- ordered CdSe<sub>0.25</sub>S<sub>0.75</sub> (space group P-43m, No. 215): MS2 (remark: doubtful: it includes the strain energy of another functional's geometry) ΔH<sub>mix</sub> relative to CdS (F-43m) and CdSe (F-43m) 4.670 meV per atom